{"compound": "In4BiTe2", "space_group": "I41/amd", "method": "r2SCAN+rVV10, with independent particles", "Im(ñ) of the film at 193 nm": 1.79, "Re(ñ) of the film at 193 nm": 0.82}
{"compound": "Sc2Ir5InB2", "space_group": "P4/mbm", "method": "r2SCAN, with independent particles", "Im(ñ) of the film at 193 nm": 2.17, "Re(ñ) of the film at 193 nm": 1.78, "film thickness required to reach an optical density of 3 at 193 nm [nm]": 49}